First-principles data

Task: estimate the r2SCAN on r2SCAN+rVV10 geometries result for a surface Ir atom (bonded to 9 Ir, and to Co of the adsorbate; 1.2 Å below the adsorbate-free surface's top heavy atom; one of 2 alike) beside reacted dicobalt hexacarbonyl tert-butylacetylene (split into C10H10Co2O4 (on Ir), CO (on Ir and O) and CO2 (with O from the slab, with no bond to the surface)) on Ir(111)-(2×2)-O (θ = 1/4, fcc sites) (adsorbed at a surface density of 0.98 × 10¹⁴ per cm²) (remark: other products may be lower).
Answer: Bader charge on Ir in the ground state -0.04 e, Bader charge of Ir with the core hole (hole charge included) -0.20 e and range of initial-state Ir 4f7/2 core-level shifts among like atoms (max − min) 0.29 eV

Q: What does transition-state theory on rev-vdW-DF2//r2SCAN+rVV10 give for HfCl4 adsorbed on a full inhibitor layer of (dimethylamino)trimethylsilane (bound by SiMe3(NMe2) → SiC5H14N* + ½ H2; 2.0 per nm²), less one molecule per cell, on bare Cu(100) (1.01 nm² cell) (remark: not checked against measurements; with estimated vibrations)?
A: The Ea(molecular desorption, 250 °C) in the Arrhenius rate law is 1.26 eV, the log10(k_des/s⁻¹) for molecular desorption at 150 °C is 1.7, the log10(k_des/s⁻¹) for molecular desorption at 250 °C is 4.5 and the log10(k_des/s⁻¹) for molecular desorption at 350 °C is 6.5.

Q: What does r2SCAN+rVV10 give for the reaction N-HfCl3* + N2H4 → N-HfCl2(NHNH2)* + HCl (co-reactant's ligand exchange; following N-H* + HfCl4 → N-HfCl3* + HCl; the grafted Hf is bonded to one N and three NH2 of the surface) on beta-Si3N4 (0001) surface, 6.0 NH2/nm² + 6.0 NH/nm² (cell cross-section 1.50 nm² parallel to the surface) (remark: this method missed its lab check on barriers; a higher saddle may lie on the way)?
A: The activation energy referenced to an intermediate is 1.21 eV, the transition-state energy relative to the separated reactants is 0.45 eV, the reverse activation barrier with an intermediate as starting state is 1.14 eV and the energetic span δE, max(Ej − Ei) with state j after state i, desorption included is 1.68 eV.

Task: estimate the hybrid DFT (HSE06) result for a vacant N site adjacent to antisite O on the N sublattice in sinoite (Si2N2O) (ground-state configuration in each charge state) (remark: the supercell may bias an open shell's anisotropy; not checked against measurements).
Answer: CTL (0/-1) referenced to the valence band edge, cell volume changed hydrostatically by -1.5% 5.323 eV, CTL (0/-1) referenced to the valence band edge, cell volume changed hydrostatically by +1.5% 5.152 eV, ε(0/-1) − E_VBM at -2% biaxial (001) strain 5.283 eV, ε(0/-1) − E_VBM at +2% biaxial (001) strain 5.236 eV, ε(0/-1) − E_VBM under [100] uniaxial stress at -1% strain 5.203 eV and ε(0/-1) − E_VBM under [100] uniaxial stress at +1% strain 5.261 eV

Q: What does PBEsol ΔSCF on r2SCAN+rVV10 geometries give for a Cl atom (in Cl3Hf; bonded to Hf; Cl-Hf 2.42 Å) of the adsorbed product of the step O-H* + HfCl4 → O-HfCl3* + HCl on amorphous Al2O3 with 7.2 OH per nm² (coverage 0.90 per nm²) (remark: its lab check passed, but had no case like this; one small patch, and a learned potential made the glass; the surface is metastable, as it has a lower form; the product may have lower forms)?
A: The chlorine 2p3/2 ionisation energy referred to the adsorbate-free surface's vacuum level after calibration against a single measured line is 203.69 eV.

Q: What does TASK on r2SCAN geometries give for Si3Ge (P-4m2) with Al on 6.25% of the Ge sites (7.5×10²⁰ cm⁻³) (ordered alloy, periodic array of neutral dopants, at the undoped r2SCAN lattice, no spin-orbit coupling) (remark: the same calculation in HSE06 missed its lab check)?
A: The hole Drude effective mass is 0.322 mₑ and the unscreened free-carrier plasma energy is 1.80 eV.

Q: What does CCSD(T)//ωB97X-D3(BJ) give for the WHCl⁺ + Cl + 2e⁻ channel in electron ionization of gaseous WHCl2 (remark: not checked against measurements)?
A: The thermochemical reaction threshold ΔE(0 K) is 12.65 eV.

Task: estimate the rev-vdW-DF2 result for SiCl3CH3 adsorbed on Ni(111).
Answer: change in zero-point energy upon adsorption 0.01 eV, net atoms-in-molecules (AIM) charge of the adsorbate -0.02 e, adsorbate-induced work function change, one adsorbate per 0.85 nm² -0.51 eV and wavenumber of the stiffest harmonic adsorbate mode 3036 cm⁻¹

Q: What does LAK on r2SCAN geometries give for a Zn atom (neighbours O at 1.87, 1.91 and 1.99 Å; H at 1.74 Å; nearest metal Ga at 2.98 Å; 1.74 Å from the defect) at an O vacancy holding two H (charge +2; as one H on metal and a hydroxyl; the missing O was bonded to 2 In and 2 Zn; nearest metals Zn at 1.8 Å, In at 2.1 Å, In at 2.4 Å, Zn at 3.0 Å and Ga at 3.4 Å) in amorphous In-Ga-Zn oxide (In:Ga:Zn = 1:1:2) (remark: such values missed their lab check; a learned potential made the glass; the sign means little, as η is near 1)?
A: The QCC C_Q for Zn-67 is 19.4 MHz and the asymmetry parameter η of the electric field gradient tensor is 0.92.

Task: estimate the r2SCAN+rVV10 result for a free-standing (001) slab of tetragonal (P42/nmc) ZrO2 with 6 cation layers (orientation given for a 3.6 × 3.6 × 5.2 Å bulk cell, each surface carrying 2 adsorbed NH3 per 26 Å²) (remark: not checked against measurements).
Answer: ΔE_bulk of the parent phase relative to the m-phase (P21/c) 60.9 meV per cation

Q: What does r2SCAN+rVV10 give for the P21/c monoclinic phase of ZrO2 with Gd dopants at 6.25% of cation sites and charge-neutralizing O vacancies at 1.56% of sites (lattice-matched to the polar phase's (111) plane under +3% biaxial strain, own minimum-energy orientation, cation disorder from a single Zr30Gd2O63 SQS) (remark: not checked against measurements)?
A: The smallest of the three pseudocubic lattice parameters is 5.040 Å, the intermediate pseudo-cubic cell parameter is 5.184 Å and the longest pseudocubic axis is 5.373 Å.

Q: What does DFT (r2SCAN) give for an In atom (with a share of the trapped electrons; neighbours O at 2.11, 2.18, 2.20, 2.26 and 2.26 Å; nearest metal In at 2.87 Å; 1.86 Å from the defect) at an O vacancy (charge 0; the missing O was bonded to 3 In; nearest metals In at 1.7 Å, In at 1.9 Å, In at 2.3 Å, In at 3.1 Å and Ga at 3.3 Å) in In-Ga-Zn oxide (amorphous, 2:1:1 metal atomic ratio) (remark: such values missed their lab check, which had only other elements; a learned potential made the glass)?
A: The ¹¹⁵In NQCC (C_Q) is -172 MHz and the asymmetry parameter η of the electric field gradient tensor is 0.55.

Task: estimate the r2SCAN+rVV10 result for the band of the rock of SiH2 bonded to C and Si (mixed with the motion of the slab's own bonds; one mode per cell) at the reacting site before the step SiH2CH3* → SiH* + CH4(g) (at two bonded surface atoms (Si-SiH2CH3 and Si-H)) on otherwise H-covered Si(110) (1.3 nm² cell) (remark: less sure, as it couples to atoms that were held).
Answer: harm. freq. 444 cm⁻¹ and ω_harm (D in place of H) 374 cm⁻¹

Task: estimate the r2SCAN+rVV10 result for a free-standing (011) film of 8 cation layers cut from polar orthorhombic (Pca21) HfO2 (polar axis c, with 3 NH3 taken up on each face per 37 Å² cell) (remark: not checked against measurements; includes the effect of the field from its faces' net charge; rough, as the bare film leaves this phase).
Answer: reaction energy per NH3 taken up by the bare film (negative if exothermic) -0.922 eV

Task: estimate the r2SCAN+rVV10 result for t-phase HfO2 (P42/nmc) with 6.25% Er (cation-site basis) and 1.56% compensating O vacancies (O-site basis) (lattice-matched to the polar phase's (001) plane under -2% biaxial strain, own minimum-energy orientation, cation disorder from a single Hf30Er2O63 SQS) (remark: not checked against measurements).
Answer: smallest of the three pseudocubic lattice parameters 4.931 Å, intermediate pseudo-cubic cell parameter 5.112 Å and longest pseudocubic axis 5.139 Å

Q: What does DFT (r2SCAN) give for the P21/c monoclinic phase of HfO2 with Y dopants at 6.25% of cation sites and charge-neutralizing O vacancies at 1.56% of sites (lattice-matched to the polar phase's (001) plane under +1% biaxial strain, own minimum-energy orientation, cation disorder from a single Hf30Y2O63 SQS) (remark: not checked against measurements)?
A: The calculated Eg (counting any defect levels) is 4.13 eV.

Task: estimate the BEEF-vdW on rev-vdW-DF2 geometries result for an ordered monolayer of the aminosilane C16H34F3NSi (O-H* + R-SiMe2(NMe2) → O-SiMe2R* + HNMe2, R = 12,12,12-trifluorododecyl) on hydroxylated (0001) surface of α-quartz SiO2 (geminal silanols, 9.7 OH/nm²) (molecular coverage 2.44 nm⁻², 2 per periodic cell) (remark: not checked against measurements).
Answer: monolayer formation energy per molecule from the uncoated substrate and the vapor (negative values favorable) -1.27 eV

Q: What does LAK on r2SCAN geometries give for an In atom (bonded to 6 O; 3.97 Å from the defect) at an O vacancy holding one H (charge -1; as H on metal; the missing O was bonded to 2 Ga and 1 Zn; nearest metals Ga at 1.9 Å, Zn at 2.5 Å, Ga at 2.9 Å, Ga at 3.1 Å and In at 3.6 Å) in amorphous form of InGaZnO4 (remark: such values missed their lab check, which had only other elements; a learned potential made the glass; metals trap two of the electrons, and in HSE06 such forms are almost never as stable as charge +1; includes a lasting rearrangement of the glass)?
A: The ¹¹⁵In NQCC (C_Q) is 191 MHz.

Q: What does detailed balance with unit sticking on optB88-vdW//rev-vdW-DF2 give for MoO2Cl2 on the Mo/Si-terminated (110) surface of tetragonal MoSi2 (remark: the same calculation in rev-vdW-DF2 missed its lab check on binding energies)?
A: The log10(k_des/s⁻¹) at 200 °C is -20.5, the log10(k_des/s⁻¹) at 300 °C is -13.7 and the log10(k_des/s⁻¹) at 400 °C is -9.0.

Q: What does r2SCAN ΔSCF on r2SCAN+rVV10 geometries give for a surface Si atom (bonded to 3 Co and 2 Si, and to O of the adsorbate; level with the adsorbate-free surface's top heavy atom) beside intact adsorbed CO2 on CoSi2(111) (bare, Si-Co-Si termination) (adsorbed at a surface density of 0.91 × 10¹⁴ per cm²) (remark: its lab check passed, but had no case like this)?
A: The Si 2p3/2 binding energy (referenced to the Fermi level, calibrated to one measured line) is 99.76 eV, the Si 2p3/2 CLS relative to the substrate component is 0.37 eV, the initial-state Si 2p3/2 chemical shift referenced to the substrate signal is 0.38 eV and the final-state contribution to the Si 2p3/2 core-level shift relative to the substrate peak is -0.01 eV.

Q: What does harmonic transition-state theory on rev-vdW-DF2 give for the reaction Mo(Cp)* + O* → Mo(cyclo[CCHCHCHCH])* + OH* on Mo(110) (remark: this method missed its lab check on barriers; the barrier may be far too high, as the path may not begin at the reactant's lowest pose)?
A: The log10 of the forward reaction rate per site in s⁻¹ at unit coverages and 200 °C is -2.7, the log10 of the forward reaction rate per site in s⁻¹ at unit coverages and 300 °C is 0.1, the log10 of the forward reaction rate per site in s⁻¹ at unit coverages and 400 °C is 2.0 and the common logarithm of the rate constant of the back reaction in s⁻¹ per site, at 300 °C and unit coverages is 7.1.

Q: What does LAK on r2SCAN geometries give for an O atom (bonded to 1 Ga and 2 Zn at 1.81 to 1.88 Å) in gallium zinc oxide (amorphous, 1 Ga per 2 Zn) (defect-free, melt-quenched sample 1) (remark: such values missed their lab check; a learned potential made the glass)?
A: The ¹⁷O quadrupole coupling constant (C_Q) is 4.09 MHz.

Task: estimate the PBE0-D3(BJ) result for the gas-phase reaction Cr(CO)5(PF3) → Cr(CO)5 + PF3 (remark: this method missed its lab check).
Answer: enthalpy of bond dissociation at 298 K 174.6 kJ mol⁻¹ and ΔS of reaction at T = 298 K and p = 1 bar 164 J/(mol K)

Task: estimate the hybrid DFT (HSE06) result for a Re atom occupying an In lattice site in bixbyite In2O3 (Wyckoff position 24d, coordinated by 6 O at an average distance of 2.19 Å) (remark: a lower state may be missing; spin-orbit coupling matters here, and is left out; less sure for a partly filled d or f shell; the host's gap may be too narrow).
Answer: (3+/4+) level relative to the valence band maximum 0.69 eV, (3+/4+) level's depth below the conduction band minimum 1.92 eV, (2+/3+) level relative to the valence band maximum 1.56 eV and (2+/3+) level's depth below the conduction band minimum 1.04 eV

Q: What does r2SCAN+rVV10 give for Hf-substituted GaN in the rocksalt structure (cation-site occupancy: 12.5% Hf, 4.17% compensating vacancies) (relaxed lattice parameters and positions (zero stress), one Ga40Hf6N48 SQS, no configurational averaging) (remark: not checked against measurements)?
A: The a is 4.273 Å.

Q: What does rev-vdW-DF2 give for subsurface nitrogen occupying an interstitial position in Si-terminated C54-type TiSi2(111) (axes a < b < c, the most weakly bound atom of an adsorbed layer of 4.4 N atoms/nm² (3 per cell), with the others left on the surface, most stable site up to 2.15 Å deep) (remark: the clean surface is partly reconstructed)?
A: The perpendicular height of nitrogen measured from the outermost atoms of the clean surface is -0.87 Å, the nearest-neighbor N–Si distance is 1.81 Å, the nearest-neighbor N–Ti distance is 1.91 Å, the d(N–N) to the nearest other atom of the adlayer is 2.60 Å and the net Bader charge of N is -1.93 e.

Q: What does RPBE//rev-vdW-DF2 give for (110)-oriented IrAl with Al(CH3CH(CH2)CH3)3Cl adsorbed on its Al/Ir-terminated surface (remark: the same calculation in rev-vdW-DF2 missed its lab check; a bond is so stretched that an adsorbate may be little more than its pieces)?
A: The E_form using solid Al and CH4, HCl and H2 gases as references is 9.44 eV.

Task: estimate the PBE0-D3(BJ)/SMD//B3LYP-D4 result for Si(CH3)3(OSi(OH)3) + HF → SiF(CH3)3 + Si(OH)4 (in water) (1 molar in pure water, molecules treated as undissociated, explicit solvent omitted) (remark: checked against only a few measurements; the continuum hydrates HF too weakly).
Answer: reaction Gibbs energy ΔrG at 25 °C -36.5 kJ mol⁻¹

Q: What does r2SCAN with HSE06 band edges give for K in an interstitial position in hafnon (HfSiO4) (remark: a lower state may be missing; the carriers may be the host's own; a further charge may be stable)?
A: The single stable charge state of the dopant is 1 e.

Q: What does r2SCAN + T-matrix and Boltzmann transport give for a substitutional Pt atom in cubic diamond (C) (within the relaxation time approximation at 300 K, 1 × 10^20 defects per cm^3, each with charge -1 and 3 unpaired electrons, no scattering by free carriers) (remark: this method missed its lab check on dopants that give free carriers; leaves out scattering by the defect's spin or reorientation)?
A: The vibrational frequency below which modes carry 50% of the phonon heat flux is 13 THz and the phonon mean free path Λ corresponding to a normalized cumulative thermal conductivity of 50% is 140 nm.

Q: What does HISS + transition-state theory with r2SCAN prefactors give for oxygen vacancy (V_O) in amorphous indium gallium oxide with In:Ga = 2:1 (simulation cell of 180 atoms, sample ID 1) (remark: a learned potential made the glass; not checked against measurements)?
A: The log₁₀(D / cm² s⁻¹) in charge state +2 at 100 °C is -19.6, the log₁₀(D / cm² s⁻¹) in charge state +2 at 200 °C is -15.6, the log₁₀(D / cm² s⁻¹) in charge state +2 at 300 °C is -13.0 and the log₁₀(D / cm² s⁻¹) in charge state +2 at 400 °C is -11.2.

Q: What does r2SCAN+rVV10 give for pseudomorphic niobium on iridium (110) (remark: this method missed its lab check on wetting)?
A: The ΔE per atom for adding monolayer 1 from unstrained bulk metal (< 0 for wetting) is -1.29 eV, the ΔE per atom for adding monolayer 2 from unstrained bulk metal is 0.38 eV, the ΔE per atom for adding monolayer 3 from unstrained bulk metal is 0.17 eV, the change in surface energy on adding the first monolayer, relative to the bulk metal is -1.99 J/m2, the −E_ads per atom for the first monolayer, relative to free atoms (positive = bound) is 8.05 eV and the energy change per atom on swapping the first monolayer with the substrate's outermost layer is -0.35 eV.